DFT results

At the BEEF-vdW level, a neutral Si vacancy (site 7 of 8) in SnGeSi4 in P3m1 (36-atom cell, from the pure elements) (remark: doubtful: it includes the strain energy of another functional's geometry) shows a formation energy E_f of 0.7 eV. At the DFT (r2SCAN) level, Mn7As4 in P-6m2 shows a spin polarization near the Fermi level of -9.52 % and a maximum atom-resolved spin moment of 4.126 μB.